Simulation summary

HSE06 predicts that a Li atom occupying a Ga site (Li_Ga) in amorphous Ga–O (40 at.% Ga and 60 at.% O) (site-averaged) (remark: this method missed its lab check; a learned potential made the glass) has a vertical level above valence band (charge -1 to -2) of 3.26 eV and a vertical level below conduction band (charge -1 to -2) of 0.49 eV.
HSE06 gives interstitial Ag in amorphous Sc2O3 (mean over sites) (remark: this method missed its lab check; a learned potential made the glass; only 3 of 6 sites gave a value) a vertical level above valence band (charge +1 to 0) of 5.18 eV and a vertical level below conduction band (charge +1 to 0) of 0.20 eV.